{"formula": "α-quartz SiO2(0001) with 9.7 geminal silanols per nm²", "case": "etch step (*O)2SiF2 + PF3(g) → (*O)SiF3 + *OPF2 (PF3 breaking the Si-O back bond), 1.44 nm² cell", "xc": "RPBE//r2SCAN+rVV10", "remark": "r2SCAN+rVV10 missed its lab check on barriers", "intrinsic activation barrier (referenced to the adsorbed reactants) [eV]": 3.82, "energy of the transition state with respect to the infinitely separated reactants [eV]": 3.92, "energy barrier for the reverse reaction [eV]": 0.75, "effective activation energy Ea,eff (greatest rise from any state to any later state) [eV]": 3.92}
{"formula": "H-terminated Si(001)-(2×1)", "case": "reaction H* + H* → H2(g) (recombinative desorption) with one atom from each of two neighbouring top atoms that aren't dimerised (SiH-H and SiH-H), surface cell area 2.36 nm²", "xc": "ωB97M-V//r2SCAN+rVV10", "remark": "r2SCAN+rVV10 missed its lab check on barriers; a lower path may exist", "E_act [eV]": 2.99, "reverse barrier height with respect to the products in their adsorbed state [eV]": 2.71}